Simulation summary

xenotime YPO4 [I41/amd], F on O's site, in the growth that favours it most | r2SCAN with HSE06 band edges | formation energy in the +1 charge state with the Fermi level at the valence band maximum: -2.47 eV | formation energy in the 0 charge state with the Fermi level at the valence band maximum: 2.57 eV | formation energy in the -1 charge state with the Fermi level at the valence band maximum: 7.01 eV
BaMg2P2 [P-3m1], La on Ba's site, in the growth that favours it most | r2SCAN+rVV10 with HSE06 band edges | formation energy in the +1 charge state with the Fermi level at the valence band maximum: -1.38 eV | formation energy in the 0 charge state with the Fermi level at the valence band maximum: 0.38 eV
RuPSe [P2_1/c, No. 14], substitutional I on the Se site, growth conditions giving the lowest defect formation energy | r2SCAN with HSE06 band edges | formation energy in the +1 charge state with the Fermi level at the valence band maximum: 2.15 eV | formation energy in the 0 charge state with the Fermi level at the valence band maximum: 2.76 eV | formation energy in the -1 charge state with the Fermi level at the valence band maximum: 3.48 eV
BeGeN2 [Pna2_1, No. 33], N interstitial, Δμ from equilibrium with the host's decomposition products | r2SCAN with HSE06 band edges | formation energy in the +3 charge state with the Fermi level at the valence band maximum: 3.88 eV | formation energy in the +2 charge state with the Fermi level at the valence band maximum: 3.73 eV | formation energy in the +1 charge state with the Fermi level at the valence band maximum: 4.24 eV | formation energy in the 0 charge state with the Fermi level at the valence band maximum: 6.14 eV | formation energy in the -1 charge state with the Fermi level at the valence band maximum: 8.85 eV | formation energy in the -2 charge state with the Fermi level at the valence band maximum: 14.38 eV